DFT results

monoclinic CaMg3O12 (C2)
functional: HSE06
V/N: 10.1 Å³/atom

rhombohedral LaYO3 (lanthanum yttriate) (R-3)
functional: PBEsol
V/N: 15.7 Å³/atom

monoclinic InGeTe (C2/m)
functional: r2SCAN+D3(BJ)
V/N: 31.2 Å³/atom

Ti3Ni4Zn (C2/m)
functional: MACE-MPA-0 (machine-learned potential)
V/N: 13.3 Å³/atom

RuRhCo3 (Cm)
functional: PBEsol
V/N: 11.5 Å³/atom

In2Al6AsPSb6 (Cm)
functional: SevenNet-0 (machine-learned potential)
V/N: 29.4 Å³/atom

Ba2Cu2O3 (C2/m)
functional: r2SCAN+D4
V/N: 20.9 Å³/atom

hexagonal AuAg5 (P-62m)
functional: r²SCAN
V/N: 17.4 Å³/atom

monoclinic ZrIrNi (P21/m)
functional: r²SCAN
V/N: 15.9 Å³/atom

LiCuNb2Se6 (R3)
functional: MACE-MPA-0 (machine-learned potential)
V/N: 21.1 Å³/atom

monoclinic InAl3P3Sb (Pm)
functional: GFN1-xTB (tight binding)
V/N: 23.1 Å³/atom

SrPb2I2Br4 (Pm)
functional: rVV10
V/N: 38.4 Å³/atom

tetragonal NbIr8 (I4/mmm)
functional: MACE-MPA-0 (machine-learned potential)
V/N: 14.8 Å³/atom

orthorhombic BaMg5Pt2 (Immm)
functional: r²SCAN
V/N: 23.6 Å³/atom

Ta16AlGa (C2/m)
functional: PBEsol
V/N: 17.5 Å³/atom

orthorhombic TaNb2Mo5 (Fmmm)
functional: HSE06
V/N: 16.2 Å³/atom

trigonal U4ReOsAl6 (P-3m1)
functional: SevenNet-l3i5 (machine-learned potential)
V/N: 18.2 Å³/atom

hexagonal YHfPt4Ga2 (P-6m2)
functional: PET-OMat-S (machine-learned potential)
V/N: 18.2 Å³/atom

Mo2AsP2 (Cm)
functional: PET-MAD-S 1.6 (machine-learned potential)
V/N: 16.2 Å³/atom

trigonal BaGaGeH (P3m1)
functional: MACE-MPA-0+D3(BJ) (machine-learned potential)
V/N: 20.7 Å³/atom

orthorhombic Ba2La2CuAgO8 (Amm2)
functional: PBEsol
remark: doubtful: it relaxed to a cell whose proportions differ from the given one's by over 8%
V/N: 14.4 Å³/atom

monoclinic CrRu5 (Cm)
functional: PBEsol
V/N: 13.0 Å³/atom

monoclinic MgAgInSe3 (Cm)
functional: N12
V/N: 27.0 Å³/atom

orthorhombic Cs3H2F (Immm)
functional: PBEsol
V/N: 28.8 Å³/atom

UNiPt4 (F-43m)
functional: rVV10
V/N: 17.7 Å³/atom

tetragonal Cu2AlFeS4 (I-4)
functional: r²SCAN
V/N: 18.4 Å³/atom

monoclinic In2Ga2N3As (Cm)
functional: r²SCAN
V/N: 16.0 Å³/atom

MgHgZn2Te2Se2 (P1)
functional: PET-MAD-S 1.6+D3(BJ) (machine-learned potential)
V/N: 27.6 Å³/atom

orthorhombic BaScAuS3 (Cmcm)
functional: PBEsol
V/N: 21.8 Å³/atom

orthorhombic Rb2TiF5 (Immm)
functional: MACE-MPA-0 (machine-learned potential)
V/N: 19.4 Å³/atom

hexagonal Sc3Pt2Ga3 (P-62m)
functional: r²SCAN
V/N: 18.2 Å³/atom

monoclinic Sr2TeSeV4O16 (C2/m)
functional: r2SCAN+rVV10
V/N: 14.7 Å³/atom